DFT results

* the gas-phase ion-pair formation e⁻ + Sn(iPr)(NMe2)2 → Sn(iPr)(NMe2)⁻ + NMe2⁺ (rearranged) + e⁻: r2SCAN-D4//ωB97X-D3(BJ) (remark: not checked against measurements) minimum energy thermochemically required for the reaction at 0 K 6.42 eV
* hexagonal gallium nitride, defect pair of a Mn atom occupying a Ga lattice site and the Ga vacancy, charge +1, spin 2, about C1 symmetry, nucleus: Ga with 4 N at 1.92 to 1.95 Å, 5.57 Å from the atom with the most spin: PBEsol on HSE06 geometries (remark: a state with opposed spins is lower; the ground state is unsure) nuclear quadrupole coupling constant (NQCC) of gallium-69 11.0 MHz, N↑ − N↓ in the atom's Voronoi cell -0.002 electrons